rhombohedral GeNH6F (R3m) by DD-RSH-CAM -> theoretical VBM–CBM gap 8.9 eV